DFT results

The 13 O atoms (those within 4 Å of the defect) at an O vacancy (charge +2; the missing O was bonded to 1 In and 2 Zn; nearest metals In at 2.2 Å, Zn at 2.4 Å, Zn at 2.5 Å, Ga at 2.7 Å and Ga at 2.8 Å) in amorphous InGaZnO4 was studied in r2SCAN (remark: not checked against measurements; a learned potential made the glass; without the cell's charged background, about 0.2 eV higher per unit of positive charge), where its mean initial-state chemical shift in O 1s binding energy with respect to the same sites in the defect-free host equals 0.19 eV.